formula	case	theory	remark	nuclear quadrupole coupling constant C_Q of ¹⁷O [MHz]
InGaZnO₄ (amorphous, low density, 4.75 g/cm³)	O atom (bonded to 3 In and 1 Ga; 3.59 Å from the defect) at interstitial H (charge -1; as a hydroxyl; nearest metals In at 2.7 Å, In at 2.8 Å, In at 2.8 Å, Ga at 2.8 Å and Ga at 2.9 Å)	LAK on r2SCAN geometries	such values missed their lab check; a learned potential made the glass; it may ionize in a larger cell; metals trap two of the electrons, and in HSE06 such forms are almost never as stable as charge +1; includes a lasting rearrangement of the glass; the sign means little, as η is near 1	0.76